Computed values

[vdW-DF3-opt2] tetragonal PtAu4Ag4 (space group I4/mmm): density of electronic states g(E) within roughly 0.2 eV on either side of the Fermi level = 0.287 states/eV per atom
[DFT-LDA] trigonal RhSeBr (space group P3m1): isotropic shear modulus μ (Hill approximation) = 19.56 GPa, E_VRH = 50.28 GPa, elastic constant C11 = 115.0 GPa, elastic constant C12 = 37.28 GPa, elastic constant C13 = 25.31 GPa
[r2SCAN meta-GGA] tetragonal ScSiGeTaO8 (space group I-4m2), +0.8% (001) biaxial strain: volume = 11.0 Å^3/atom
[DFT (PBEsol)] tetragonal IrRu (space group I4_1/amd): density = 17.81 g/cc, mean NN distance = 2.684 Å, lattice constant a = 3.796 Å, lattice constant c = 7.589 Å, average Ru-site bond length (12 nearest neighbors) = 2.684 Å
[SCAN+rVV10] tetragonal Sc2HfZr3Zn6 (space group I4mm), +2% (001) biaxial strain: density of electronic states g(E) within roughly 0.4 eV on either side of the Fermi level = 0.662 states/eV per atom
[DFT (PBEsol)] monoclinic C4H7BrINTe2 (space group Cc): volume = 15.9 Å^3/atom
[TM] monoclinic TaVSi6C8 (space group Pm), uniaxial [100] strain of +3%: density of electronic states g(E) within roughly 0.4 eV on either side of the Fermi level = 0.223 states/eV per atom, near-E_F spin polarization = 1.11 %, largest atomic spin magnetic moment = 0.549 μ_B
[r2SCAN meta-GGA] triclinic In3Al3P2Sb3As (space group P1): heat of formation = -0.34 eV/atom
[rev-vdW-DF2] trigonal SrPbZn2O2S2 (space group P3m1): volume = 19.4 Å^3/atom
[DFT (PBEsol)] BeMg6Te7 (space group R3): elastic constant C13 = 26.75 GPa, elastic constant C33 = 65.06 GPa, elastic constant C44 = 12.03 GPa, Poisson's ratio (Voigt–Reuss–Hill average) = 0.343, speed of sound (longitudinal, polycrystalline) = 3.815 km/s, polycrystalline transverse sound velocity = 1.865 km/s
[PET-MAD-S 1.6 (machine-learned potential)] V5Tl (space group Cmmm): incompressibility = 154 GPa
[r2SCAN meta-GGA] vacancy-ordered double perovskite cesium zirconium iodide: volume = 45.9 Å^3/atom
[DFT (PBEsol)] trigonal CuAlF6 (space group P-3), -0.8% (0001) biaxial strain (remark: doubtful): magnetic moment = 0.08 μB/atom
[GAM] trigonal Cd6Zn2Se5Te3 (space group P3m1): volume = 32.4 Å^3/atom
[HSE06 hybrid DFT] ZnAl2GeN4 (space group I-42m): theoretical E_g = 4.28 eV
[rVV10] monoclinic C4H10Cl2N10Zn (space group C2/c), external pressure of 12 GPa (remark: doubtful): reciprocal of the direction-averaged inverse hole effective mass = 3.147 m0